Relaxed structures from a DFT study of these cases:
- solid Cr(C5H5)(allyl)(CO)2; molecular crystal, an ordered model of a disordered crystal
- gaseous Cr(C5H5)(allyl)(CO)2; an ordered model of a disordered crystal

They can include metastable forms, forms that only their symmetry keeps from distorting, and reference structures, such as a clean host or a free molecule. Many lattices were held, and may come from another functional.

The crystal (CrC10H10O2), relaxed in rev-vdW-DF2 with the lattice free:
{"group": "P2_1/c", "cell": {"a": 11.949, "b": 12.889, "c": 12.222, "beta": 109.18}, "sites": [["C", "4e", 0.0169, 0.6766, 0.1799], ["C", "4e", 0.0419, 0.6789, 0.3021], ["C", "4e", 0.065, 0.1589, 0.1746], ["C", "4e", 0.0819, 0.5567, 0.6691], ["C", "4e", 0.0926, 0.0607, 0.6605], ["C", "4e", 0.1059, 0.1553, 0.3731], ["C", "4e", 0.1139, 0.5625, 0.8769], ["C", "4e", 0.1231, 0.0592, 0.8675], ["C", "4e", 0.1513, 0.0189, 0.7719], ["C", "4e", 0.157, 0.1441, 0.2832], ["C", "4e", 0.384, 0.6817, 0.572], ["C", "4e", 0.3886, 0.0695, 0.5979], ["C", "4e", 0.3896, 0.2474, 0.6578], ["C", "4e", 0.3958, 0.5737, 0.8438], ["C", "4e", 0.3974, 0.7497, 0.7868], ["C", "4e", 0.4125, 0.1641, 0.8782], ["C", "4e", 0.4125, 0.5746, 0.589], ["C", "4e", 0.4623, 0.0638, 0.8804], ["C", "4e", 0.4924, 0.7374, 0.5926], ["C", "4e", 0.4993, 0.023, 0.6571], ["Cr", "4e", 0.0268, 0.0217, 0.2626], ["Cr", "4e", 0.498, 0.6618, 0.7525], ["H", "4e", 0.0741, 0.1439, 0.651], ["H", "4e", 0.0752, 0.1555, 0.0893], ["H", "4e", 0.0814, 0.6874, 0.1351], ["H", "4e", 0.1042, 0.0224, 0.5851], ["H", "4e", 0.1063, 0.1423, 0.8714], ["H", "4e", 0.1286, 0.6922, 0.3663], ["H", "4e", 0.1528, 0.1502, 0.4657], ["H", "4e", 0.158, 0.0205, 0.9514], ["H", "4e", 0.2069, 0.5498, 0.2816], ["H", "4e", 0.2495, 0.1276, 0.2946], ["H", "4e", 0.2958, 0.7155, 0.5482], ["H", "4e", 0.3085, 0.0355, 0.6072], ["H", "4e", 0.3103, 0.5444, 0.7882], ["H", "4e", 0.3189, 0.1815, 0.8587], ["H", "4e", 0.3502, 0.5113, 0.5828], ["H", "4e", 0.3763, 0.1094, 0.5157], ["H", "4e", 0.393, 0.6126, 0.9221], ["H", "4e", 0.4134, 0.5089, 0.3606], ["H", "4e", 0.4961, 0.044, 0.2868], ["H", "4e", 0.4993, 0.1789, 0.4124], ["O", "4e", 0.1211, 0.6044, 0.6074], ["O", "4e", 0.1729, 0.6149, 0.9536], ["O", "4e", 0.317, 0.1935, 0.103], ["O", "4e", 0.3303, 0.6898, 0.3031]]}

A free molecule (10 C, 1 Cr, 10 H and 2 O atoms), relaxed in rev-vdW-DF2:
23
pbc="F F F"
H -1.558 -2.201 -0.655
H -2.728 -0.887 -0.119
H -2.269 1.533 -0.864
H -0.788 1.858 -1.905
H -0.527 -0.605 -2.289
H 2.11 2.011 0.271
H 1.816 0.494 -1.939
H 1.786 0.409 2.431
H 1.334 -2.046 -1.157
H 1.329 -2.107 1.539
O -1.013 2.72 1.424
O -1.714 -0.975 2.562
C -0.687 1.693 0.955
C -1.113 -0.551 1.645
C -1.762 -1.131 -0.566
C -1.328 1.153 -1.269
C -1.181 -0.236 -1.496
C 1.907 0.943 0.251
C 1.765 0.141 -0.911
C 1.739 0.098 1.39
C 1.511 -1.197 -0.499
C 1.495 -1.229 0.92
Cr -0.125 0.111 0.283
